When non-crystalline SiO$_{2}$–CaO (71 mol% SiO$_{2}$, 29 mol% CaO) is calculated with r2SCAN with HSE06's shift (remark: a learned potential made the glass), the calculated E$_{Tauc}$ is 6.438 eV and the refractive index at 633 nm is 1.567.

We ran r2SCAN+rVV10 on non-crystalline Al$_{0.75}$Si$_{0.16}$Y$_{0.09}$O$_{0.81}$N$_{0.52}$ (remark: a learned potential made the glass) and found that its specific heat capacity in the harmonic approximation at 500 K is 0.905 J/(g K) and its specific heat capacity in the harmonic approximation at 600 K is 0.956 J/(g K).

We ran r2SCAN with HSE06's shift on non-crystalline Sb$_{19}$Te$_{81}$ (at.%) (remark: a learned potential made the glass) and found that its refractive index at 1550 nm is 5.089.

When non-crystalline Si$_{0.47}$Sr$_{0.41}$Ta$_{0.12}$O$_{1.24}$N$_{0.27}$ is calculated with a learned potential, the specific mass is 4.151 g/cm³, the total atom concentration is 66.503 atoms/nm³ and the average cation coordination number is 5.370.